{"compound": "O DB with two Al back bonds near the amorphous Al2O3/monolayer WSe2 interface", "system": "1.5 Å into the amorphous Al2O3 from interface 1", "method": "HSE06+D3(BJ)", "remark": "one site in one model; shallow levels aren't counted; a metastable neutral radical may be missing", "stable charge across the gap of monolayer WSe2 [e]": -1}
{"compound": "α-cristobalite SiO2(101) (4.9 single silanols nm⁻²) following replacement of 0.6 OH nm⁻² by Cl", "system": "1.63 nm² cell", "method": "r²SCAN+rVV10", "mean Bader charge before the modification (surface Si bonded to 1 Cl of the added atoms) [e]": 3.35, "mean Bader charge after the modification (surface Si bonded to 1 Cl of the added atoms) [e]": 3.30, "mean length of the intact back bonds to O before the modification (surface Si bonded to 1 Cl of the added atoms) [Å]": 1.617, "mean length of the intact back bonds to O after the modification (surface Si bonded to 1 Cl of the added atoms) [Å]": 1.608}
{"compound": "gas-phase reaction SiH3(OSiMe3) → SiH2 + SiMe3(OH)", "method": "PBE0-D3(BJ)", "magnitude of the transition state's imaginary frequency [cm-1]": 1586, "Si-H distance in the transition state (breaking bond) [Å]": 1.632, "Si-O distance in the transition state (breaking bond) [Å]": 1.853, "O-H distance in the transition state (forming bond) [Å]": 1.236}
{"compound": "amorphous Ga-Zn-O with Ga:Zn = 1:1", "system": "O atom (neighbours Ga at 1.89 Å (which has 4 O), Ga at 1.91 Å (4 O), Zn at 1.99 Å (3 O), Zn at 2.18 Å (4 O); 3.34 Å from the defect) at an O vacancy (charge +1; the missing O was bonded to 2 Ga and 1 Zn; nearest metals Zn at 1.9 Å, Ga at 2.1 Å, Ga at 2.3 Å, Ga at 3.2 Å and Zn at 3.2 Å)", "method": "LAK on r²SCAN geometries", "remark": "a learned potential made the glass; it may ionize in a larger cell; this form is never the stable one in HSE06", "net s spin on the atom (in its PAW sphere) [electrons]": 0.009, "net p spin on the atom (in its PAW sphere) [electrons]": 0.035}
{"compound": "gas-phase dissociative ionization e⁻ + PH2(tBu) → PH2⁺ + tBu + 2 e⁻", "method": "r²SCAN-D4//ωB97X-D3(BJ)", "remark": "not checked against measurements", "thermochemical threshold energy at 0 K [eV]": 12.57}
{"compound": "H at the asymmetric 82° grain boundary (-1 3 -2)/(-1 0 1) in C54 TiSi2", "system": "lowest arrangement found, 4.97 solute atoms per nm², with a the shortest axis and c the longest", "method": "r2SCAN", "shortest H-Si distance [Å]": 1.63, "mean Bader charge of the H solute atoms [e]": -0.59, "mean Voronoi volume of the H solute atoms [Å³]": 9.3}
{"compound": "anatase TiO2 with 2 Nd for Ti and 1 O vacancy in 12 formula units", "system": "lowest arrangement found, stress-free, space group P1, the ideal anatase cell's axes a ≤ b", "method": "PBEsol on r²SCAN+rVV10 geometries", "remark": "not checked against measurements; the anatase cell is partly reconstructed", "mean Born effective charge of O along a [e]": -2.70, "mean Born effective charge of O along b [e]": -2.79, "mean Born effective charge of O along c [e]": -2.54}
{"compound": "Si(100)-(2×1), with one Cl on each dimer atom", "system": "etch step (*Si)SiCl3 + *Si-Cl → *Si-*Si + SiCl4(g) (SiCl4 leaving, with a neighbour's Cl; once the site has reacted with 2 Cl2), 1.18 nm² cell", "method": "rev-vdW-DF2//r²SCAN+rVV10", "remark": "r2SCAN+rVV10 missed its lab check on barriers; includes the strain of a crowded layer", "activation barrier [eV]": 0.31, "reverse barrier (from the adsorbed products) [eV]": 0.85, "overall barrier (largest rise from any state to a later one, desorption included) [eV]": 0.31}
{"compound": "Mo (110), bare", "system": "MoCl5 adsorbed on a full inhibitor layer of 1-hexyne (bound by BuCCH → C6H9* + ½ H2; 5.9 per nm²), less one molecule per cell,, 1.54 nm² cell, gas at 10 Pa", "method": "transition-state theory on optB88-vdW//r²SCAN+rVV10", "remark": "not checked against measurements; it binds more strongly between the inhibitors; the adsorbed precursor is ionized, so this holds only at about one per cell; with estimated vibrations", "log10 of the equilibrium fractional coverage by the intact molecule, ignoring reactions (400 °C)": -3.7}
{"compound": "reaction Pt(MeCp)(CH3)3* → Pt(MeCp)(CH2)(CH3)2* + H* on Pt(111)", "method": "harmonic transition-state theory on optB88-vdW//rev-vdW-DF2", "remark": "the same calculation in rev-vdW-DF2 missed its lab check on barriers", "log10 of the forward rate constant in s⁻¹ (200 °C)": 4.4, "log10 of the forward rate constant in s⁻¹ (300 °C)": 5.9, "log10 of the forward rate constant in s⁻¹ (400 °C)": 6.9, "log10 of the backward rate constant in s⁻¹ (300 °C, per site at unit coverages)": -5.3, "log10 of the reaction probability per collision from the gas (300 °C)": -0.3}
{"compound": "ScAlGe", "space_group": "Cmcm", "system": "r2SCAN structure, axes a < c < b", "method": "r²SCAN + Boltzmann transport with a constant mean free path", "remark": "this method missed its lab check", "apparent carrier density from the size of the mean Hall coefficient at 295 K [×10²² cm⁻³]": 1.74, "Hall mobility at 295 K per nm of mean free path [cm²/(V s)]": 1.84}
{"compound": "wurtzite AlN", "space_group": "P6_3mc, No. 186", "system": "C on the Al site, in its lowest form at each charge", "method": "HSE06", "remark": "not checked against measurements", "lowest principal value of the elastic dipole (positive if it expands the crystal) (charge +1, Fermi level at the valence band top) [eV]": -20.7, "middle principal value of the elastic dipole (positive if it expands the crystal) (charge +1, Fermi level at the valence band top) [eV]": -20.7, "highest principal value of the elastic dipole (positive if it expands the crystal) (charge +1, Fermi level at the valence band top) [eV]": -10.3}
{"compound": "monoclinic InGaZnO4", "space_group": "P2/m, No. 10", "system": "Li–Zn defect pair (Li_Zn–Zn_Ga), with its cations ordered, in its lowest form at each charge", "method": "HSE06", "remark": "the supercell may bias an open shell's anisotropy; its two charges lie on unlike sites or axes; not checked against measurements", "transition level above the valence band top at a hydrostatic volume change of -1.5% (+1/0) [eV]": 0.123, "transition level above the valence band top at a hydrostatic volume change of +1.5% (+1/0) [eV]": 0.129, "transition level above the valence band top at -1% strain under uniaxial stress along [100] (+1/0) [eV]": 0.199, "transition level above the valence band top at +1% strain under uniaxial stress along [100] (+1/0) [eV]": 0.056}
{"compound": "cubic NiAl", "space_group": "Pm-3m, No. 221", "system": "in compression along [100], other stresses relaxed", "method": "RPBE", "remark": "past the first instability in r2SCAN", "true compressive stress (at 12% compressive strain) [GPa]": 23.8, "true compressive stress (at 14% compressive strain) [GPa]": 32.7, "true compressive stress (at 16% compressive strain) [GPa]": 44.0, "true compressive stress (at 18% compressive strain) [GPa]": 57.7, "true compressive stress (at 20% compressive strain) [GPa]": 73.9, "true compressive stress (at 22% compressive strain) [GPa]": 92.3}
{"compound": "β polymorph of Si3N4 with 4.5 NH2 and 4.5 NH per nm² on its (10-10) facet", "system": "recoil ejection of NH2 from the surface, kick along the outward normal to the group NH2 as a whole, which has 1 N-Si bond to the surface and whose N lies 0.52 Å below the highest atom, 1.32 nm² cell at 0 K, one trajectory after a recoil of 5.418 eV", "method": "r²SCAN molecular dynamics", "kinetic energy of the NH2 along the normal (at 7.01 fs) [eV]": 3.86, "kinetic energy of the NH2 along the normal (at 15.56 fs) [eV]": 2.15, "kinetic energy of the NH2 along the normal (at 27.56 fs) [eV]": 1.10, "kinetic energy of the NH2 along the normal (at 42.56 fs) [eV]": 0.73, "kinetic energy of the NH2 along the normal (at 60.56 fs) [eV]": 0.54}
{"compound": "rutile TiO2 with 2 Ti replaced by La and 2 interstitial lithium in a supercell of 8 formula units", "system": "lowest arrangement found, stress-free, space group Ima2", "method": "r²SCAN+rVV10", "remark": "not checked against measurements", "effective coordination number of La": 5.8, "largest displacement of La from its ideal site [Å]": 0.13, "largest displacement of O from its ideal site [Å]": 0.64, "mean bond length of Li [Å]": 2.052, "shortest bond of Li [Å]": 1.994, "effective coordination number of Li": 5.2}
{"compound": "one F atom on unsupported pristine monolayer WS2 in the 1H phase", "method": "r²SCAN+rVV10", "remark": "r2SCAN+rVV10 missed the one such barrier measured", "energy relative to the free atom (at the transition state for passing through) [eV]": 2.22, "energy relative to ½ F2 (at the transition state for passing through) [eV]": 3.07}
{"compound": "CF3 on unpassivated TiN(100)", "system": "coverage 0.86 per nm², intact", "method": "r²SCAN+rVV10", "net Bader charge on the adsorbate [e]": -0.75, "work function change on adsorption [eV]": 0.85, "magnitude of the adsorbate's Hirshfeld spin moment [μB]": 0.00}
{"compound": "a free-standing (101) film of 8 cation layers cut from polar orthorhombic (Pca21) ZrO2", "system": "polar axis c, at +3% biaxial strain, bare", "method": "r²SCAN on r²SCAN+rVV10 geometries", "remark": "not checked against measurements; it may have no barrier to the lower form; only metastable", "vacuum level at the polarization's positive face minus that at its negative face [eV]": -0.90}
{"compound": "oxygen vacancy (V_O) close to the interface between amorphous Al2O3 and amorphous InGaZnO4", "system": "5.1 Å into the amorphous Al2O3 from interface 1, at a site bonded to 4 Al", "method": "TASK", "remark": "one site in one model; one charge is only metastable; the same calculation in HSE06 missed its lab check", "transition level above valence band of amorphous InGaZnO4 (+1/0) [eV]": 2.76}
{"compound": "Bi_Ta substitutional defect in amorphous Ta36Si14N50", "system": "mean over sites", "method": "r2SCAN", "remark": "a learned potential made the glass", "Bader charge of Bi [e]": 0.70, "Bader volume of Bi [Å³]": 19.3, "magnetic moment of Bi [μB]": 0.0, "distance from Bi to its nearest atom [Å]": 2.39}
{"compound": "TaCl5-adsorbed hydroxylated α-Al2O3 (0001) surface, 15.3 bridging OH groups/nm²", "system": "coverage 0.73 per nm², intact", "method": "r²SCAN+rVV10", "remark": "a bond of the surface opens", "net Bader charge on the adsorbate [e]": -0.18, "vacuum level shift on adsorption [eV]": 1.55}
{"compound": "gas-phase dissociation AgCl(PH3)⁻ → Ag(PH3)⁻ (as loosely held pieces) + Cl", "method": "ωB97M-V//ωB97X-D3(BJ)", "remark": "not checked against measurements", "dissociation energy at 0 K [eV]": 3.63}
{"compound": "N on O's site in amorphous In-Zn oxide (In:Zn = 5:1)", "system": "at an O site originally bonded to In at 2.09 Å, In at 2.14 Å, In at 2.19 Å", "method": "r2SCAN", "remark": "a learned potential made the glass; not checked against measurements, and a related check on crystals missed; a single hole may be bound too weakly; one site in one model", "transition level below conduction band (+1/0) [eV]": -0.24, "transition level below conduction band (0/-1) [eV]": -0.16, "transition level above valence band (+1/0) [eV]": 1.10, "transition level above valence band (0/-1) [eV]": 1.03}